DFT results

Formula & Case & Theory & Remark & Result \\
\hline
amorphous mixed oxide of indium, gallium and zinc in the atomic proportions 3:2:1 & In atom (with a share of the trapped electrons; neighbours O at 2.08, 2.13 and 2.18 Å; nearest metal In at 2.95 Å; 4.0 Å from the defect) at an O vacancy holding one H (charge -1; as H on metal; the missing O was bonded to 2 In, 1 Ga and 1 Zn; nearest metals Ga at 1.9 Å, Zn at 2.1 Å, In at 2.2 Å, In at 2.4 Å and In at 3.6 Å) & r²SCAN & not checked against measurements; a learned potential made the glass; it may ionize in a larger cell; metals trap two of the electrons, and in HSE06 such forms are almost never as stable as charge +1; without the cell's charged background, about 0.2 eV higher per unit of positive charge; with the core hole its sign may differ & initial-state In 1s binding-energy shift (relative to its element's mean in the defect-free film) 0.18 eV; initial-state In 1s binding-energy shift (relative to the same atom without the defect) -0.06 eV \\
a Ga dangling bond (backed by two As and one O) near the interface of Al2O3 on Ga-terminated GaAs(001) & 0.8 Å into the GaAs from interface 1, the upper cation-terminated (001) face of GaAs against Al2O3, total charge 0, reaction: among the atoms of Ga-H + H′2, a step that breaks Al-H and H-H and forms Ga-H and H-H & r2SCAN+rVV10 & one path at one site in one model; the start was held apart, and is no minimum; not checked against measurements & reaction energy (final less initial state) -1.02 eV \\